## TiSi3O8 (P2/m, monoclinic)
PBEsol results
bulk modulus B: 273 GPa

## TaReS3Te (P3m1, trigonal)
HSE06+D3(BJ) results
formation enthalpy: -0.75 eV/atom

## Na5CuO2Te (P4/mmm, tetragonal)
mTASK results
computed lowest direct band-gap energy E_dir: 3.371 eV

## TlTaF6 (R-3m, rhombohedral)
r2SCAN results
formation enthalpy: -3.20 eV/atom

## TaV2Si6 (C222, orthorhombic)
HISS results
computed electronic band gap: 0.00 eV

## Y4Ga2Al (R-3m, rhombohedral)
HSE06 results
average DOS within approximately ±0.2 eV of the Fermi level: 0.754 states/eV per atom

## Sr4Sc4In3Ga (I4mm, tetragonal)
HSE06 results
maximum phonon frequency at Γ (simulation cell): 234.4 1/cm
formation energy referenced to the P4/nmm phases of SrScIn and SrScGa: 3.815 meV/atom

## Be3Zn3S5Se (P3m1), +2% biaxial strain in the (0001) plane
PBEsol results
static dielectric constant ε0: 8.7